{"formula": "HfNi2Si2", "sg": "I4/mmm", "case": "neutral hafnium-on-nickel antisite (Hf_Ni), vs. pure elements, 25 atoms/cell", "xc": "GGA-PBE", "remark": "doubtful: it includes the strain energy of another functional's geometry", "defect formation enthalpy ΔH_f [eV]": 3.1}